SevenNet-0 (machine-learned potential) run on MgHf4In5 (space group P4/mmm), neutral In-on-Mg antisite, 40-atom cell, from the pure elements finished: energy of formation = 0.28 eV
PET-MAD-S 1.6 (machine-learned potential) run on hexagonal C2InSeZr4 (space group P-6m2, No. 187), neutral carbon vacancy, 32-atom cell, chemical potentials of the pure elements finished: energy of formation = 3.24 eV
PET-OMat-S (machine-learned potential) run on La4AgAl (space group P4/mmm), neutral La vacancy (next to 1 Ag, 4 Al and 9 La), 24-atom cell, from the pure elements finished: energy of formation = 0.91 eV
r2SCAN+rVV10 run on Ga3BNP3 (space group Amm2), neutral N vacancy, 48-atom cell, from the pure elements finished: energy of formation = 2.46 eV
r²SCAN run on orthorhombic cadmium mercury zinc selenide (Cd3Hg3Zn2Se8) (space group Cmm2, No. 35), neutral mercury vacancy (site 1 of 2), 32-atom cell, chemical potentials of the pure elements finished: energy of formation = 2.42 eV
HSE run on cubic Mg-Pt-Pd compound MgPt6Pd (space group Fm-3m, No. 225), neutral interstitial hydrogen, 32-atom cell, chemical potentials of the pure elements (remark: doubtful: it includes the strain energy of another functional's geometry) finished: energy of formation = 0.28 eV
MACE-MPA-0 (machine-learned potential) run on tetragonal zirconium germanide (Zr3Ge2) (space group P4/mbm, No. 127), neutral zirconium vacancy (4-fold site), 30-atom cell, Zr-rich growth conditions finished: energy of formation = 2.61 eV
HSE run on tetragonal Mg-Ag-Zn compound MgAg5Zn (space group P4/mmm, No. 123), neutral silver antisite on the magnesium site, 28-atom cell, chemical potentials of the pure elements (remark: doubtful: it includes the strain energy of another functional's geometry) finished: energy of formation = 0.55 eV
optPBE-vdW run on tetragonal Sc-Ir-Sn compound Sc3Ir2Sn (space group P4/mmm, No. 123), neutral iridium vacancy, 24-atom cell, chemical potentials of the pure elements (remark: doubtful: it includes the strain energy of another functional's geometry) finished: energy of formation = 2.53 eV
optB86b-vdW run on monoclinic Ge4STe3 (space group Cm, No. 8), neutral sulfur vacancy (site 1 of 2), 32-atom cell, chemical potentials of the pure elements (remark: doubtful: it includes the strain energy of another functional's geometry) finished: energy of formation = 2.29 eV
GGA-PBEsol run on rhombohedral potassium sodium lead bromide (KNaPb2Br6) (space group R3, No. 146), neutral lead vacancy (site 2 of 2), 30-atom cell, chemical potentials of the pure elements finished: energy of formation = 3.65 eV
HSE run on monoclinic Ge3PdPt7Si5 (space group Pm, No. 6), neutral silicon vacancy (site 4 of 5), 32-atom cell, chemical potentials of the pure elements (remark: doubtful: it includes the strain energy of another functional's geometry) finished: energy of formation = 1.18 eV